Calculated properties

Formula; System; Method; Remark; ¹⁷O quadrupolar coupling constant C_Q [MHz]
amorphous In-Ga-Zn-O (In:Ga:Zn = 2:2:1); O atom (bonded to 2 In, 1 Ga and 1 Zn at 1.86 to 2.50 Å), quenched, defect-free, sample ID 8; LAK on r2SCAN geometries; "such values missed their lab check; a learned potential made the glass"; 5.39
indium gallium oxide (amorphous, 2 In per 1 Ga); "O atom (bonded to 3 In and 1 Ga; 3.20 Å from the defect) at an O vacancy (charge 0; the missing O was bonded to 1 In and 2 Ga; nearest metals In at 1.7 Å, Ga at 1.8 Å, Ga at 2.5 Å, Ga at 3.3 Å and In at 3.4 Å)"; LAK on r2SCAN geometries; "such values missed their lab check; a learned potential made the glass; includes a lasting rearrangement of the glass"; 3.07
amorphous In-Ga-Zn-O (In:Ga:Zn = 2:1:1); "O atom (bonded to 2 In and 1 Ga; 2.44 Å from the defect) at an O vacancy holding two H (charge +2; as one H on metal and a hydroxyl; the missing O was bonded to 4 In; nearest metals In at 2.0 Å, In at 2.3 Å, In at 2.4 Å, In at 2.7 Å and In at 3.6 Å)"; LAK on r2SCAN geometries; "such values missed their lab check; a learned potential made the glass"; 3.84
low-density non-crystalline InGaZnO4 (mass density 5.24 g/cm³); O atom (bonded to 2 In and 2 Zn at 2.03 to 2.30 Å), quenched, defect-free, sample ID 2; r2SCAN with semicore states; "such values missed their lab check; a learned potential made the glass; the sign means little, as η is near 1"; 2.06